Task: estimate the DD-r2SCAN result for Mg on Ge's site in α-quartz GeO2 (space group P3121) (in its lowest form at each charge) (remark: the supercell may bias an open shell's anisotropy; not checked against measurements).
Answer: lowest principal value of the elastic dipole (positive if it expands the crystal) (charge -1, Fermi level at the valence band top) 0.2 eV, middle principal value of the elastic dipole (positive if it expands the crystal) (charge -1, Fermi level at the valence band top) 0.4 eV and highest principal value of the elastic dipole (positive if it expands the crystal) (charge -1, Fermi level at the valence band top) 5.2 eV

Q: What does DD-r2SCAN give for a defect pair of a N substitutional and a C substitutional in diamond-cubic Ge (in its lowest form at each charge)?
A: The lowest principal value of the elastic dipole (positive if it expands the crystal) (charge -2, Fermi level at the valence band top) is -17.0 eV, the middle principal value of the elastic dipole (positive if it expands the crystal) (charge -2, Fermi level at the valence band top) is -5.2 eV and the highest principal value of the elastic dipole (positive if it expands the crystal) (charge -2, Fermi level at the valence band top) is 4.5 eV.

Task: estimate the DD-r2SCAN result for Ti on Hf's site next to a vacancy of Si in HfSiO4 (space group I41/amd) (in its lowest form at each charge) (remark: the supercell may bias an open shell's anisotropy; not checked against measurements).
Answer: lowest principal value of the elastic dipole (positive if it expands the crystal) (charge -3, Fermi level at the valence band top) 6.6 eV, middle principal value of the elastic dipole (positive if it expands the crystal) (charge -3, Fermi level at the valence band top) 6.9 eV and highest principal value of the elastic dipole (positive if it expands the crystal) (charge -3, Fermi level at the valence band top) 18.1 eV

Task: estimate the DD-r2SCAN result for a defect pair of substitutional Zn on the Cu site and substitutional Zn on the Cu site in cuprite (Cu2O) (in its lowest form at each charge) (remark: the pair may not be bound; not checked against measurements).
Answer: lowest principal value of the elastic dipole (positive if it expands the crystal) (charge +2, Fermi level at the valence band top) 2.1 eV, middle principal value of the elastic dipole (positive if it expands the crystal) (charge +2, Fermi level at the valence band top) 2.4 eV and highest principal value of the elastic dipole (positive if it expands the crystal) (charge +2, Fermi level at the valence band top) 3.2 eV

Q: What does DD-r2SCAN give for a defect pair of a Ga vacancy defect and substitutional Si on the Ga site in zinc-blende GaP (space group No. 216) (in its lowest form at each charge) (remark: not checked against measurements)?
A: The lowest principal value of the elastic dipole (positive if it expands the crystal) (charge -2, Fermi level at the valence band top) is -9.8 eV, the middle principal value of the elastic dipole (positive if it expands the crystal) (charge -2, Fermi level at the valence band top) is -9.2 eV and the highest principal value of the elastic dipole (positive if it expands the crystal) (charge -2, Fermi level at the valence band top) is -8.0 eV.

Q: What does r2SCAN meta-GGA give for a defect pair of the Na interstitial and substitutional Sn on the Si site in alpha-quartz SiO2 (in its lowest form at each charge) (remark: the supercell may bias an open shell's anisotropy; depends on the cell's size; not checked against measurements)?
A: The lowest principal value of the elastic dipole (positive if it expands the crystal) (charge 0) is 3.2 eV, the middle principal value of the elastic dipole (positive if it expands the crystal) (charge 0) is 5.4 eV and the highest principal value of the elastic dipole (positive if it expands the crystal) (charge 0) is 21.7 eV.

Q: What does GGA-PBEsol give for the Ag interstitial in rutile SnO2 (space group No. 136) (in the lowest form on its migration path) (remark: the supercell may bias an open shell's anisotropy; not checked against measurements)?
A: The lowest principal value of the elastic dipole (positive if it expands the crystal) (charge +2, Fermi level at the valence band top) is 12.2 eV, the middle principal value of the elastic dipole (positive if it expands the crystal) (charge +2, Fermi level at the valence band top) is 15.3 eV and the highest principal value of the elastic dipole (positive if it expands the crystal) (charge +2, Fermi level at the valence band top) is 20.4 eV.

Q: What does r2SCAN meta-GGA give for a defect pair of substitutional Mg on the Si site and substitutional Hf on the Si site in β-Si3N4 (in its lowest form at each charge) (remark: not checked against measurements)?
A: The lowest principal value of the elastic dipole (positive if it expands the crystal) (charge 0) is 17.0 eV, the middle principal value of the elastic dipole (positive if it expands the crystal) (charge 0) is 25.3 eV and the highest principal value of the elastic dipole (positive if it expands the crystal) (charge 0) is 43.9 eV.

Task: estimate the r2SCAN meta-GGA result for a defect pair of substitutional Ga on the Al site and substitutional F on the O site in alpha-Al2O3 (space group No. 167) (in its lowest form at each charge) (remark: not checked against measurements).
Answer: lowest principal value of the elastic dipole (positive if it expands the crystal) (charge -1, Fermi level at the valence band top) 12.4 eV, middle principal value of the elastic dipole (positive if it expands the crystal) (charge -1, Fermi level at the valence band top) 26.8 eV and highest principal value of the elastic dipole (positive if it expands the crystal) (charge -1, Fermi level at the valence band top) 29.7 eV

Task: estimate the HSE06 hybrid DFT result for a defect pair of substitutional S on the O site and substitutional Ca on the Hf site in monoclinic HfO2 (in its lowest form at each charge) (remark: not checked against measurements).
Answer: lowest principal value of the elastic dipole (positive if it expands the crystal) (charge +2, Fermi level at the valence band top) 16.1 eV, middle principal value of the elastic dipole (positive if it expands the crystal) (charge +2, Fermi level at the valence band top) 19.9 eV and highest principal value of the elastic dipole (positive if it expands the crystal) (charge +2, Fermi level at the valence band top) 30.1 eV

Q: What does GGA-PBEsol give for substitutional S on the Ti site in rock-salt TiN (space group No. 225) (remark: not checked against measurements)?
A: The lowest principal value of the elastic dipole (positive if it expands the crystal) is 3.2 eV, the middle principal value of the elastic dipole (positive if it expands the crystal) is 3.2 eV and the highest principal value of the elastic dipole (positive if it expands the crystal) is 7.1 eV.

Task: estimate the HSE06 hybrid DFT result for a defect pair of substitutional Si on the Al site and substitutional Ga on the Al site in wurtzite AlN (in its lowest form at each charge) (remark: not checked against measurements).
Answer: lowest principal value of the elastic dipole (positive if it expands the crystal) (charge -1, Fermi level at the valence band top) 3.2 eV, middle principal value of the elastic dipole (positive if it expands the crystal) (charge -1, Fermi level at the valence band top) 8.0 eV and highest principal value of the elastic dipole (positive if it expands the crystal) (charge -1, Fermi level at the valence band top) 13.3 eV

Task: estimate the HSE06 hybrid DFT result for Ga on As's site next to Zn on Ga's site in zinc-blende GaAs (space group F-43m) (in its lowest form at each charge).
Answer: lowest principal value of the elastic dipole (positive if it expands the crystal) (charge 0) -0.5 eV, middle principal value of the elastic dipole (positive if it expands the crystal) (charge 0) 3.6 eV and highest principal value of the elastic dipole (positive if it expands the crystal) (charge 0) 8.6 eV

Task: estimate the DD-r2SCAN result for a defect pair of substitutional Zn on the Ga site and substitutional Sn on the In site in CuAu-I ordered InGaAs2 (an ordered alloy, in its lowest form at each charge) (remark: not checked against measurements).
Answer: lowest principal value of the elastic dipole (positive if it expands the crystal) (charge 0) -0.7 eV, middle principal value of the elastic dipole (positive if it expands the crystal) (charge 0) 0.3 eV and highest principal value of the elastic dipole (positive if it expands the crystal) (charge 0) 0.5 eV

Task: estimate the HSE06 hybrid DFT result for C on Si's site next to N on C's site in 4H-SiC (space group P63mc) (in its lowest form at each charge) (remark: not checked against measurements).
Answer: lowest principal value of the elastic dipole (positive if it expands the crystal) (charge +1, Fermi level at the valence band top) -22.9 eV, middle principal value of the elastic dipole (positive if it expands the crystal) (charge +1, Fermi level at the valence band top) -16.6 eV and highest principal value of the elastic dipole (positive if it expands the crystal) (charge +1, Fermi level at the valence band top) 1.9 eV

Q: What does r2SCAN meta-GGA give for Cl on O's site next to Ta on Zr's site in monoclinic ZrO2 (space group P21/c) (in its lowest form at each charge) (remark: the supercell may bias an open shell's anisotropy; not checked against measurements)?
A: The lowest principal value of the elastic dipole (positive if it expands the crystal) (charge 0) is -2.4 eV, the middle principal value of the elastic dipole (positive if it expands the crystal) (charge 0) is 2.2 eV and the highest principal value of the elastic dipole (positive if it expands the crystal) (charge 0) is 17.0 eV.

Q: What does r2SCAN meta-GGA give for a defect pair of substitutional Mo on the In site and substitutional C on the O site in bixbyite In2O3 (space group No. 206) (in its lowest form at each charge) (remark: not checked against measurements)?
A: The lowest principal value of the elastic dipole (positive if it expands the crystal) (charge +3, Fermi level at the valence band top) is 1.6 eV, the middle principal value of the elastic dipole (positive if it expands the crystal) (charge +3, Fermi level at the valence band top) is 3.8 eV and the highest principal value of the elastic dipole (positive if it expands the crystal) (charge +3, Fermi level at the valence band top) is 9.8 eV.

Q: What does DD-r2SCAN give for a defect pair of a N self-interstitial and substitutional Fe on the Ga site in wurtzite GaN (in its lowest form at each charge) (remark: not checked against measurements)?
A: The lowest principal value of the elastic dipole (positive if it expands the crystal) (charge -1, Fermi level at the valence band top) is 10.9 eV, the middle principal value of the elastic dipole (positive if it expands the crystal) (charge -1, Fermi level at the valence band top) is 13.2 eV and the highest principal value of the elastic dipole (positive if it expands the crystal) (charge -1, Fermi level at the valence band top) is 16.5 eV.

Task: estimate the r2SCAN meta-GGA result for a defect pair of substitutional Y on the La site and substitutional Hf on the La site in hexagonal La2O3 (in its lowest form at each charge) (remark: not checked against measurements).
Answer: lowest principal value of the elastic dipole (positive if it expands the crystal) (charge -1, Fermi level at the valence band top) -8.3 eV, middle principal value of the elastic dipole (positive if it expands the crystal) (charge -1, Fermi level at the valence band top) -2.7 eV and highest principal value of the elastic dipole (positive if it expands the crystal) (charge -1, Fermi level at the valence band top) -0.6 eV

Q: What does HSE06 hybrid DFT give for a defect pair of a Zn vacancy defect and substitutional Ga on the Zn site in wurtzite ZnO (space group No. 186) (in its lowest form at each charge) (remark: not checked against measurements)?
A: The lowest principal value of the elastic dipole (positive if it expands the crystal) (charge 0) is 0.9 eV, the middle principal value of the elastic dipole (positive if it expands the crystal) (charge 0) is 1.5 eV and the highest principal value of the elastic dipole (positive if it expands the crystal) (charge 0) is 2.2 eV.

Task: estimate the DD-r2SCAN result for a defect pair of the H interstitial and substitutional Ta on the Hf site in HfZrO4 (space group No. 7) (an ordered alloy, in its lowest form at each charge) (remark: not checked against measurements).
Answer: lowest principal value of the elastic dipole (positive if it expands the crystal) (charge -2, Fermi level at the valence band top) -0.7 eV, middle principal value of the elastic dipole (positive if it expands the crystal) (charge -2, Fermi level at the valence band top) 4.9 eV and highest principal value of the elastic dipole (positive if it expands the crystal) (charge -2, Fermi level at the valence band top) 15.6 eV

Q: What does HSE06 hybrid DFT give for a defect pair of a monovacancy and a Sb substitutional in diamond cubic Si (space group No. 227) (in its lowest form at each charge) (remark: the spin is unsure)?
A: The lowest principal value of the elastic dipole (positive if it expands the crystal) (charge 0) is -17.7 eV, the middle principal value of the elastic dipole (positive if it expands the crystal) (charge 0) is -1.2 eV and the highest principal value of the elastic dipole (positive if it expands the crystal) (charge 0) is 3.1 eV.

Task: estimate the HSE06 hybrid DFT result for interstitial Au in wurtzite BeO (space group P63mc) (in the lowest form on its migration path) (remark: a rival form or path lies close; not checked against measurements).
Answer: lowest principal value of the elastic dipole (positive if it expands the crystal) (charge +1, Fermi level at the valence band top) 28.2 eV, middle principal value of the elastic dipole (positive if it expands the crystal) (charge +1, Fermi level at the valence band top) 36.4 eV and highest principal value of the elastic dipole (positive if it expands the crystal) (charge +1, Fermi level at the valence band top) 43.2 eV

Task: estimate the HSE06 hybrid DFT result for the Co interstitial in Si2N2O (space group No. 36) (in the lowest form on its migration path) (remark: a rival form or path lies close; the supercell may bias an open shell's anisotropy; not checked against measurements).
Answer: lowest principal value of the elastic dipole (positive if it expands the crystal) (charge 0) -5.1 eV, middle principal value of the elastic dipole (positive if it expands the crystal) (charge 0) -2.2 eV and highest principal value of the elastic dipole (positive if it expands the crystal) (charge 0) -1.4 eV

Task: estimate the HSE06 hybrid DFT result for Sc on Mg's site next to interstitial H in MgO (space group Fm-3m) (in its lowest form at each charge) (remark: the pair may not be bound; not checked against measurements).
Answer: lowest principal value of the elastic dipole (positive if it expands the crystal) (charge +2, Fermi level at the valence band top) 7.7 eV, middle principal value of the elastic dipole (positive if it expands the crystal) (charge +2, Fermi level at the valence band top) 13.1 eV and highest principal value of the elastic dipole (positive if it expands the crystal) (charge +2, Fermi level at the valence band top) 13.1 eV

Task: estimate the HSE06 hybrid DFT result for a defect pair of substitutional Ca on the Ga site and substitutional Be on the Ga site in β-Ga2O3 (space group No. 12) (in its lowest form at each charge) (remark: not checked against measurements).
Answer: lowest principal value of the elastic dipole (positive if it expands the crystal) (charge 0) 1.5 eV, middle principal value of the elastic dipole (positive if it expands the crystal) (charge 0) 10.9 eV and highest principal value of the elastic dipole (positive if it expands the crystal) (charge 0) 11.5 eV

Task: estimate the r2SCAN meta-GGA result for C on P's site next to S on P's site in zinc-blende InP (space group F-43m) (in its lowest form at each charge).
Answer: lowest principal value of the elastic dipole (positive if it expands the crystal) (charge 0) -9.1 eV, middle principal value of the elastic dipole (positive if it expands the crystal) (charge 0) -9.0 eV and highest principal value of the elastic dipole (positive if it expands the crystal) (charge 0) -8.2 eV

Q: What does HSE06 hybrid DFT give for a defect pair of a Sc vacancy defect and substitutional N on the O site in cubic Sc2O3 (in its lowest form at each charge) (remark: the supercell may bias an open shell's anisotropy; not checked against measurements)?
A: The lowest principal value of the elastic dipole (positive if it expands the crystal) (charge +1, Fermi level at the valence band top) is -2.9 eV, the middle principal value of the elastic dipole (positive if it expands the crystal) (charge +1, Fermi level at the valence band top) is 2.5 eV and the highest principal value of the elastic dipole (positive if it expands the crystal) (charge +1, Fermi level at the valence band top) is 4.1 eV.

Q: What does HSE06 hybrid DFT give for a defect pair of substitutional C on the N site and substitutional C on the N site in c-BN (in its lowest form at each charge) (remark: not checked against measurements)?
A: The lowest principal value of the elastic dipole (positive if it expands the crystal) (charge +1, Fermi level at the valence band top) is 0.3 eV, the middle principal value of the elastic dipole (positive if it expands the crystal) (charge +1, Fermi level at the valence band top) is 16.7 eV and the highest principal value of the elastic dipole (positive if it expands the crystal) (charge +1, Fermi level at the valence band top) is 17.3 eV.

Q: What does r2SCAN meta-GGA give for a defect pair of an O vacancy defect and substitutional La on the Zr site in zircon (ZrSiO4) (in its lowest form at each charge) (remark: the supercell may bias an open shell's anisotropy; not checked against measurements)?
A: The lowest principal value of the elastic dipole (positive if it expands the crystal) (charge -2, Fermi level at the valence band top) is 14.6 eV, the middle principal value of the elastic dipole (positive if it expands the crystal) (charge -2, Fermi level at the valence band top) is 22.3 eV and the highest principal value of the elastic dipole (positive if it expands the crystal) (charge -2, Fermi level at the valence band top) is 28.6 eV.

Q: What does DD-r2SCAN give for a Mo substitutional in cubic diamond (C) (in its lowest form at each charge)?
A: The lowest principal value of the elastic dipole (positive if it expands the crystal) (charge -1, Fermi level at the valence band top) is 40.1 eV, the middle principal value of the elastic dipole (positive if it expands the crystal) (charge -1, Fermi level at the valence band top) is 40.1 eV and the highest principal value of the elastic dipole (positive if it expands the crystal) (charge -1, Fermi level at the valence band top) is 47.3 eV.

Q: What does GGA-PBEsol give for a defect pair of a Ca vacancy defect and substitutional Mg on the Ca site in cubic CaF2 (in the lowest form on its migration path) (remark: not checked against measurements)?
A: The lowest principal value of the elastic dipole (positive if it expands the crystal) (charge -2, Fermi level at the valence band top) is 3.3 eV, the middle principal value of the elastic dipole (positive if it expands the crystal) (charge -2, Fermi level at the valence band top) is 5.0 eV and the highest principal value of the elastic dipole (positive if it expands the crystal) (charge -2, Fermi level at the valence band top) is 6.8 eV.